ordered GaAl0.5In0.5S3 (No. 146); PET-MAD-S 1.6 (machine-learned potential); G_H 31.30 GPa; Young's modulus E in the Hill approximation 84.44 GPa; highest Γ-point phonon frequency of the simulation cell 377.8 1/cm; ΔH_mix relative to GaAlS3 (R-3) and GaInS3 (R-3) 13.22 meV/atom; ν (Hill average) 0.349; aggregate compressional wave velocity V_P 5.689 km/s
Co2BrCl5 (Amm2); rev-vdW-DF2; direction-averaged hole mass m_h (harmonic mean) 5.497 m₀; ΔH_mix relative to CoCl3 (P63/mcm) and CoBr3 (P63/mcm) 0.039 meV/atom
TaSiC2 (No. 156); LDA (remark: doubtful); electronic density of states near the Fermi level (within about 0.4 eV) 0.412 states/eV per atom
NaTaO3 (No. 161), (11-20)-oriented surface, 11.0 Å slab; GGA-PBEsol; surface formation energy 1.16 J/m^2
ordered Hf0.5Zr0.5TaSe4, sheet; GGA-PBE; mean 2D Young's modulus 71.47 N/m; mixing enthalpy ΔH_mix with respect to HfTaSe4 and ZrTaSe4 in the same 2D structure 0.011 meV/atom
MnFeB8 (No. 10), (110)-oriented surface, 5.0 Å slab; SevenNet-0 (machine-learned potential); surface formation energy 1.81 J/m^2
Si2CGe (No. 156), (11-20)-oriented surface, 6.8 Å slab; GGA-PBEsol; ionisation energy 4.48 eV
zinc blende GaP; GGA-PBE; theoretical E_g 1.58 eV [lab value: band gap 2.25 eV (zincblende, 300 K)]
Hg2PI (No. 160); TPSS; electronic density of states near the Fermi level (within about 0.4 eV) 0.066 states/eV per atom
body-centered cubic W; r²SCAN; electronic density of states near the Fermi level (within about 0.2 eV) 0.392 states/eV per atom; mean carrier speed at the Fermi energy 8.479 10⁵ m/s
YCBr (No. 12), sheet, 2L; PBE+D3(BJ); work function 4.54 eV
ordered W0.5Mo0.5S2 (No. 187), Nb on the W site (Nb_W), 1 of 4 replaced; optB88-vdW (remark: doubtful: it includes the strain energy of another functional's geometry); substitution energy E_sub -0.77 eV
AgAl (No. 164), (10-10)-oriented surface, 10.3 Å slab; EAM (force field); surface formation energy 0.99 J/m^2
ordered Zn0.25Cd0.75O (No. 215); vdW-DF2; volume per atom 16.7 Å³/atom
ordered GaSe0.5S0.5 (No. 31), (100)-oriented surface, 5.6 Å slab; LDA; ionisation energy 5.53 eV
P-AuBr, sheet, 2L; PBE+D3(BJ) (remark: doubtful); direction-averaged hole mass m_h (harmonic mean) 0.413 m₀